Calculated properties

bare Ru(0001) slab, tricarbonyl(1,3-cyclohexadiene)ruthenium adsorbed on a full inhibitor layer of aniline (bound by aniline → C6H6N* + ½ H2; 1.9 per nm²), 1.57 nm² cell, gas at 10 Pa by transition-state theory on r2SCAN+rVV10 (remark: not checked against measurements; with estimated vibrations) -> log₁₀ of the equilibrium fractional surface coverage of the undissociated molecule at 250 °C, reactions excluded -6.1
amorphous Si3N4 with 4.3 NH2 and 4.3 NH per nm², MoO2Cl2 adsorbed on a full inhibitor layer of butyltrihydroxysilane (bound by Si(nBu)(OH)3 + NH2* → SiC4H11O3* + NH3; 3.4 per nm²), 1.16 nm² cell, gas at 10 Pa by transition-state theory on ωB97M-V//r2SCAN+rVV10 (remark: not checked against measurements; one patch of a glass that a learned potential made; the slab has a lower form; with estimated vibrations) -> log₁₀ of the equilibrium fractional surface coverage of the undissociated molecule at 400 °C, reactions excluded -8.7
amorphous Al$_2$O$_3$ with 7.2 OH/nm², Mo(CO)6 adsorbed on a full inhibitor layer of 1-octanethiol (bound by OctSH + OH* → C8H17S* + H2O; 4.5 per nm²), less one molecule per cell,, 1.11 nm² cell, gas at 10 Pa by transition-state theory on ωB97M-V//r2SCAN+rVV10 (remark: not checked against measurements; one patch of a glass that a learned potential made; the slab has a lower form; with estimated vibrations) -> log₁₀ of the equilibrium fractional surface coverage of the undissociated molecule at 250 °C, reactions excluded -8.8
dehydrated surface of amorphous SiO$_2$ bearing strained, exposed Si centers and 1.4 free OH groups per square nanometer, MoCl5 adsorbed on a full inhibitor layer of (dimethylamino)trimethylsilane (bound by SiMe3(NMe2) → SiC3H9* + C2H6N*; 0.7 per nm²), 1.45 nm² cell, gas at 10 Pa by transition-state theory on HSE06-D3(BJ)//r2SCAN+rVV10 (remark: not checked against measurements; one patch of a glass that a learned potential made; the slab has a lower form; with estimated vibrations) -> log₁₀ of the equilibrium fractional surface coverage of the undissociated molecule at 400 °C, reactions excluded -6.1
bare TiN(100), trimethoxy(phenyl)silane adsorbed, 1.16 nm² cell, gas at 10 Pa by transition-state theory on r2SCAN+rVV10 (remark: not checked against measurements; crowded by its periodic images) -> log₁₀ of the equilibrium fractional surface coverage of the undissociated molecule at 250 °C, reactions excluded 0.0
bare Cu(111) slab, RuO4 adsorbed on a full inhibitor layer of (dimethylamino)dimethyl(octyl)silane (bound by SiMe2(nOct)(NMe2) → SiC12H28N* + ½ H2; 1.3 per nm²), 1.48 nm² cell, gas at 10 Pa by transition-state theory on r2SCAN+rVV10 (remark: not checked against measurements; with estimated vibrations) -> log₁₀ of the equilibrium fractional surface coverage of the undissociated molecule at 250 °C, reactions excluded 0.0
bare Mo(110) slab, MoO2Cl2 adsorbed on a full inhibitor layer of acetic acid (bound by AcOH → C2H3O* + O* + ½ H2; 3.9 per nm²), 1.54 nm² cell, gas at 10 Pa by transition-state theory on optB88-vdW//r2SCAN+rVV10 (remark: not checked against measurements; with estimated vibrations) -> log₁₀ of the equilibrium fractional surface coverage of the undissociated molecule at 400 °C, reactions excluded -0.8
amorphous HfO2 with 6.7 OH per nm², (cyclopentadienyl)tris(dimethylamido)hafnium adsorbed on a full inhibitor layer of (dimethylamino)trimethylsilane (bound by SiMe3(NMe2) + H* → SiC3H9* + C2H7N; 2.5 per nm²), less one molecule per cell,, 1.19 nm² cell, gas at 10 Pa by transition-state theory on optB88-vdW//r2SCAN+rVV10 (remark: not checked against measurements; one patch of a glass that a learned potential made; with estimated vibrations) -> log₁₀ of the equilibrium fractional surface coverage of the undissociated molecule at 250 °C, reactions excluded -2.6
bare W(110) slab, tricarbonyl(trimethylenemethane)ruthenium adsorbed on a full inhibitor layer of butylphosphonic acid (bound by BuPO3H2 → PC4H10O3* + ½ H2; 5.4 per nm²), less one molecule per cell,, 1.48 nm² cell, gas at 10 Pa by transition-state theory on optB88-vdW//r2SCAN+rVV10 (remark: not checked against measurements; the reference layer relaxed to a lower form; with estimated vibrations) -> log₁₀ of the equilibrium fractional surface coverage of the undissociated molecule at 250 °C, reactions excluded -8.8
native cobalt oxide, modelled as wurtzite CoO(0001) with 5.7 bridging OH/nm², bis(ethylcyclopentadienyl)ruthenium adsorbed on a full inhibitor layer of butanethiol (bound by BuSH + OH* → C4H9S* + H2O; 5.7 per nm²), less one molecule per cell,, 1.40 nm² cell, gas at 10 Pa by transition-state theory on rev-vdW-DF2//r2SCAN+rVV10 (remark: not checked against measurements; this method nearly closes the oxide's gap; with estimated vibrations) -> log₁₀ of the equilibrium fractional surface coverage of the undissociated molecule at 250 °C, reactions excluded -10.2